With LAK + Boltzmann transport with a constant mean free path, we obtain for the lanthanum platinum silicide LaPt$_2$Si$_2$ [P4/nmm] (structure optimized with r2SCAN) (remark: the same calculation in r2SCAN missed its lab check; the mean Hall coefficient's sign depends on the scattering that is assumed; so anisotropic that a polycrystal's value can lie far from the mean) an ordinary weak-field Hall coefficient at 295 K (negative if electron-like) (field along a) of -1.84 ×10⁻¹⁰ m³/C, an ordinary weak-field Hall coefficient at 295 K (negative if electron-like) (field along c) of 0.752 ×10⁻¹⁰ m³/C and an ordinary weak-field Hall coefficient at 295 K (negative if electron-like) (averaged over directions) of -0.974 ×10⁻¹⁰ m³/C.

With r2SCAN+rVV10, we obtain for the band of the scissor of SiH2 bonded to two Si (mixed with the scissor of SiH2 bonded to Si; one mode per cell) at the reacting site after the step Si2H6(g) → Si2H5* + H* (at the two atoms of one dimer (bare Si and bare Si)) on clean Si0.75Ge0.25(001)-2×1 (lateral cell size 2.4 nm²) (remark: the product may have lower forms) a harmonic wavenumber of 912 cm-1 and a harmonic wavenumber with D in place of H of 663 cm-1.

With PBEsol ΔSCF on r2SCAN geometries, we obtain for Ge on Si's site next to interstitial H in beta-Si3N4 [P63/m] (charge +1, atom: N with 1 H at 1.08 Å, 2 Si at 1.81 to 1.82 Å and 1 Ge at 1.92 Å, 1.1 Å from the defect) (remark: such values missed their lab check) a core-level N 1s binding-energy shift (relative to the same site in the perfect crystal) of 2.05 eV and a core-level N 1s binding-energy shift (relative to the mean over N's sites in the perfect crystal) of 1.77 eV.

With PBE0-D3(BJ)//ωB97X-D3(BJ), we obtain for the electron-induced heterolytic dissociation RhF(CO)$_3$ → RhF(CO)$_2$⁻ + CO⁺ in the gas phase (remark: not checked against measurements) a thermochemical threshold energy at 0 K of 13.28 eV.

Calculations on the gas-phase oxidative addition Ir(EtCp) + CH4 → IrH(EtCp)(CH3) with ωB97M-V//ωB97X-D3(BJ) (remark: this method missed its lab check on activation energies; strong spin-orbit coupling is left out) yield a transition-state enthalpy at 298 K (relative to the separated reactants, singlet path, step 2 of 2) of -50.6 kJ/mol.

Calculations on the reaction SiH$_2$(C$_2$H$_4$)(g) + e⁻ → SiH(C$_2$H$_4$)⁺(g, rearranged) + H⁻(g) + e⁻ with r2SCAN-D4//ωB97X-D3(BJ) (remark: not checked against measurements) yield a thermochemical threshold energy at 0 K of 10.12 eV.

Calculations on a surface Si atom (bonded to Si and 2 Ge, and to O of the adsorbate; level with the adsorbate-free surface's top heavy atom) beside reacted EtCOOH (turned into C3H7O2 (with H from the slab, on Si)) on (2×1)-reconstructed Si$_{0.5}$Ge$_{0.5}$(100) with each dimer atom capped by a single H (0.82 nm⁻² coverage) with r2SCAN ΔSCF on r2SCAN+rVV10 geometries (remark: one random arrangement of the alloy; other products may be lower) yield a core-level Si 2p3/2 binding energy (from the vacuum level of the adsorbate-free surface, calibrated to one measured line) of 104.77 eV, a core-level Si 2p3/2 binding-energy shift (relative to the substrate's own line) of 0.82 eV, an initial-state part of the Si 2p3/2 shift (relative to the substrate's own line) of 0.49 eV and a final-state (screening) part of the Si 2p3/2 shift (relative to the substrate's own line) of 0.33 eV.

With r2SCAN-D4//ωB97X-D3(BJ), we obtain for gaseous TaMe2 (name: dimethyltantalum) an electronic energy of the quartet relative to the doublet of 0.11 eV.